Calculated properties

Calculations on Bi2Te3 (0001) [R-3m] grown on BaMg2As2 (0001) [P-3m1] with r2SCAN+rVV10 with HSE06 band edges yield a valence band step from the substrate to the film of -0.759 eV and a conduction band step from the substrate to the film of -2.07 eV.
With r2SCAN+rVV10, we obtain for BAs (110) [F-43m] covered by Ag3PS4 (100) [Pmn21], coincidence cell 2 a work of separation of 0.897 J m⁻², a shortest nearest-neighbour distance across the interface of 1.92 Å and an interface dipole of -0.00290 eV.